{"formula": "CdC₅ONH₅Cl₂", "sg": "C2/c, no. 15", "xc": "r²SCAN+rVV10", "EFG tensor eigenvalue Vzz for O [×10²¹ V/m²]": 12.0, "asymmetry parameter η of the O EFG tensor": 0.64, "magnitude of e²qQ/h at the O site [MHz]": 7.40, "highest O NQR frequency [MHz]": 2.08, "EFG tensor eigenvalue Vzz for Cl [×10²¹ V/m²]": -6.40, "asymmetry parameter η of the Cl EFG tensor": 0.08}
{"formula": "C7H12ClNO6", "sg": "P-1", "xc": "r²SCAN+rVV10", "EFG tensor eigenvalue Vzz for N [×10²¹ V/m²]": 2.70, "asymmetry parameter η of the N EFG tensor": 0.28, "magnitude of e²qQ/h at the N site [MHz]": 1.34, "highest N NQR frequency [MHz]": 1.09, "EFG tensor eigenvalue Vzz for Cl [×10²¹ V/m²]": -4.43, "asymmetry parameter η of the Cl EFG tensor": 0.60}
{"formula": "Li₃Ca₂TaO₆", "sg": "C2/m, no. 12", "xc": "DFT-r2SCAN", "EFG tensor eigenvalue Vzz for Ca [×10²¹ V/m²]": 2.35, "asymmetry parameter η of the Ca EFG tensor": 0.14, "magnitude of e²qQ/h at the Ca site [MHz]": 2.32, "highest Ca NQR frequency [MHz]": 0.496, "EFG tensor eigenvalue Vzz for Ta [×10²¹ V/m²]": 4.01, "asymmetry parameter η of the Ta EFG tensor": 0.85}
{"formula": "MgIn2Sn3", "sg": "Cmmm", "xc": "DFT-r2SCAN", "EFG tensor eigenvalue Vzz for Mg [×10²¹ V/m²]": 0.47, "asymmetry parameter η of the Mg EFG tensor": 0.94, "magnitude of e²qQ/h at the Mg site [MHz]": 2.25, "highest Mg NQR frequency [MHz]": 0.599, "EFG tensor eigenvalue Vzz for In [×10²¹ V/m²]": 9.00, "asymmetry parameter η of the In EFG tensor": 0.25}
{"formula": "Hf₃CoCu₂Al₃", "sg": "P6̄2m, no. 189", "xc": "DFT-r2SCAN", "EFG tensor eigenvalue Vzz for Hf [×10²¹ V/m²]": -13.5, "asymmetry parameter η of the Hf EFG tensor": 0.23, "magnitude of e²qQ/h at the Hf site [MHz]": 1102, "highest Hf NQR frequency [MHz]": 235, "EFG tensor eigenvalue Vzz for Co [×10²¹ V/m²]": -2.88, "asymmetry parameter η of the Co EFG tensor": 0.00}
{"formula": "MgRh", "sg": "C2/m, no. 12", "xc": "DFT-r2SCAN", "EFG tensor eigenvalue Vzz for Mg [×10²¹ V/m²]": -1.17, "asymmetry parameter η of the Mg EFG tensor": 0.21, "magnitude of e²qQ/h at the Mg site [MHz]": 5.63, "highest Mg NQR frequency [MHz]": 1.68, "EFG tensor eigenvalue Vzz for Rh [×10²¹ V/m²]": 2.99, "asymmetry parameter η of the Rh EFG tensor": 0.39}
{"formula": "Au7In2SnSb2", "sg": "C2/m", "xc": "DFT-r2SCAN", "EFG tensor eigenvalue Vzz for In [×10²¹ V/m²]": -18.2, "asymmetry parameter η of the In EFG tensor": 0.51, "magnitude of e²qQ/h at the In site [MHz]": 339, "highest In NQR frequency [MHz]": 55.3, "EFG tensor eigenvalue Vzz for Sn [×10²¹ V/m²]": -15.5, "asymmetry parameter η of the Sn EFG tensor": 0.41}
{"formula": "V₂CrIr₂CuAl₂", "sg": "P4̄m2, no. 115", "xc": "DFT-r2SCAN", "EFG tensor eigenvalue Vzz for V [×10²¹ V/m²]": -1.65, "asymmetry parameter η of the V EFG tensor": 0.82, "magnitude of e²qQ/h at the V site [MHz]": 2.08, "highest V NQR frequency [MHz]": 0.414, "EFG tensor eigenvalue Vzz for Cr [×10²¹ V/m²]": -0.56, "asymmetry parameter η of the Cr EFG tensor": 0.00}
{"formula": "Ca2PoF2", "sg": "I4/mmm", "xc": "DFT-r2SCAN", "EFG tensor eigenvalue Vzz for Ca [×10²¹ V/m²]": 1.18, "asymmetry parameter η of the Ca EFG tensor": 0.00, "magnitude of e²qQ/h at the Ca site [MHz]": 1.16, "highest Ca NQR frequency [MHz]": 0.250, "EFG tensor eigenvalue Vzz for Po [×10²¹ V/m²]": 1.99, "asymmetry parameter η of the Po EFG tensor": 0.00}
{"formula": "Ca₂Pd₄Ge₃Bi", "sg": "P4̄m2, no. 115", "xc": "DFT-r2SCAN", "EFG tensor eigenvalue Vzz for Ca [×10²¹ V/m²]": 0.77, "asymmetry parameter η of the Ca EFG tensor": 0.35, "magnitude of e²qQ/h at the Ca site [MHz]": 0.759, "highest Ca NQR frequency [MHz]": 0.161, "EFG tensor eigenvalue Vzz for Bi [×10²¹ V/m²]": -41.6, "asymmetry parameter η of the Bi EFG tensor": 0.00}
{"formula": "CaAgGa", "sg": "P6̄m2, no. 187", "xc": "DFT-r2SCAN", "EFG tensor eigenvalue Vzz for Ca [×10²¹ V/m²]": -0.41, "asymmetry parameter η of the Ca EFG tensor": 0.00, "magnitude of e²qQ/h at the Ca site [MHz]": 0.403, "highest Ca NQR frequency [MHz]": 0.086, "EFG tensor eigenvalue Vzz for Ag [×10²¹ V/m²]": 14.3, "asymmetry parameter η of the Ag EFG tensor": 0.00}
{"formula": "ZnN₆O₁₄", "sg": "Fdd2, no. 43", "xc": "r²SCAN+rVV10", "EFG tensor eigenvalue Vzz for Zn [×10²¹ V/m²]": -2.19, "asymmetry parameter η of the Zn EFG tensor": 0.53, "magnitude of e²qQ/h at the Zn site [MHz]": 6.45, "highest Zn NQR frequency [MHz]": 1.84}
{"formula": "Ba₂TiGe₂O₈", "sg": "P4bm, no. 100", "xc": "DFT-r2SCAN", "EFG tensor eigenvalue Vzz for Ba [×10²¹ V/m²]": -15.7, "asymmetry parameter η of the Ba EFG tensor": 0.32, "magnitude of e²qQ/h at the Ba site [MHz]": 89.7, "highest Ba NQR frequency [MHz]": 45.6, "EFG tensor eigenvalue Vzz for Ti [×10²¹ V/m²]": 0.98, "asymmetry parameter η of the Ti EFG tensor": 0.00}
{"formula": "BaPdIn₂Ge", "sg": "I4mm, no. 107", "xc": "DFT-r2SCAN", "EFG tensor eigenvalue Vzz for Ge [×10²¹ V/m²]": -1.58, "asymmetry parameter η of the Ge EFG tensor": 0.00, "magnitude of e²qQ/h at the Ge site [MHz]": 7.47, "highest Ge NQR frequency [MHz]": 1.25}
{"formula": "FrNa2NbO4", "sg": "I-42m", "xc": "DFT-r2SCAN", "EFG tensor eigenvalue Vzz for Fr [×10²¹ V/m²]": -5.86, "asymmetry parameter η of the Fr EFG tensor": 0.00, "EFG tensor eigenvalue Vzz for Na [×10²¹ V/m²]": 1.57, "asymmetry parameter η of the Na EFG tensor": 0.00, "magnitude of e²qQ/h at the Na site [MHz]": 3.96, "highest Na NQR frequency [MHz]": 1.98}
{"formula": "C20H12F4N2", "sg": "P21/c", "xc": "r²SCAN+rVV10", "EFG tensor eigenvalue Vzz for N [×10²¹ V/m²]": -8.90, "asymmetry parameter η of the N EFG tensor": 0.10, "magnitude of e²qQ/h at the N site [MHz]": 4.40, "highest N NQR frequency [MHz]": 3.41}
{"formula": "CaCuZn", "sg": "C2/m, no. 12", "xc": "DFT-r2SCAN", "EFG tensor eigenvalue Vzz for Ca [×10²¹ V/m²]": 0.66, "asymmetry parameter η of the Ca EFG tensor": 0.21, "magnitude of e²qQ/h at the Ca site [MHz]": 0.650, "highest Ca NQR frequency [MHz]": 0.139, "EFG tensor eigenvalue Vzz for Cu [×10²¹ V/m²]": 1.98, "asymmetry parameter η of the Cu EFG tensor": 0.54}
{"formula": "ScZr₅In₃", "sg": "P6₃/mcm, no. 193", "xc": "DFT-r2SCAN", "EFG tensor eigenvalue Vzz for Sc [×10²¹ V/m²]": 0.97, "asymmetry parameter η of the Sc EFG tensor": 0.00, "magnitude of e²qQ/h at the Sc site [MHz]": 5.16, "highest Sc NQR frequency [MHz]": 1.10, "EFG tensor eigenvalue Vzz for In [×10²¹ V/m²]": 2.05, "asymmetry parameter η of the In EFG tensor": 0.29}
{"formula": "C₁₈H₁₂F₂O₆", "sg": "P2₁/c, no. 14", "xc": "r²SCAN+rVV10", "EFG tensor eigenvalue Vzz for F [×10²¹ V/m²]": 27.5, "asymmetry parameter η of the F EFG tensor": 0.16}
{"formula": "Fe₂Ni₆Ir", "sg": "C2/m, no. 12", "xc": "DFT-r2SCAN", "EFG tensor eigenvalue Vzz for Fe [×10²¹ V/m²]": 1.46, "asymmetry parameter η of the Fe EFG tensor": 0.45}
{"formula": "LaY5Cu4", "sg": "P4/mmm", "xc": "DFT-r2SCAN", "EFG tensor eigenvalue Vzz for La [×10²¹ V/m²]": -12.7, "asymmetry parameter η of the La EFG tensor": 0.00, "magnitude of e²qQ/h at the La site [MHz]": 63.5, "highest La NQR frequency [MHz]": 13.6}
{"formula": "MgRh₂Sb", "sg": "I4/mmm, no. 139", "xc": "DFT-r2SCAN", "EFG tensor eigenvalue Vzz for Mg [×10²¹ V/m²]": -0.77, "asymmetry parameter η of the Mg EFG tensor": 0.00, "magnitude of e²qQ/h at the Mg site [MHz]": 3.72, "highest Mg NQR frequency [MHz]": 1.12, "EFG tensor eigenvalue Vzz for Rh [×10²¹ V/m²]": 2.64, "asymmetry parameter η of the Rh EFG tensor": 0.00}
{"formula": "Rb₂Zn₃ScF₁₂", "sg": "R3̄m, no. 166", "xc": "DFT-r2SCAN", "EFG tensor eigenvalue Vzz for Rb [×10²¹ V/m²]": -0.03, "EFG tensor eigenvalue Vzz for Zn [×10²¹ V/m²]": -3.55, "asymmetry parameter η of the Zn EFG tensor": 0.36, "magnitude of e²qQ/h at the Zn site [MHz]": 10.5, "highest Zn NQR frequency [MHz]": 3.07, "EFG tensor eigenvalue Vzz for Sc [×10²¹ V/m²]": 1.67}
{"formula": "Na2CaPaS4", "sg": "P2/m", "xc": "DFT-r2SCAN", "EFG tensor eigenvalue Vzz for Ca [×10²¹ V/m²]": 1.04, "asymmetry parameter η of the Ca EFG tensor": 0.07, "magnitude of e²qQ/h at the Ca site [MHz]": 1.03, "highest Ca NQR frequency [MHz]": 0.221}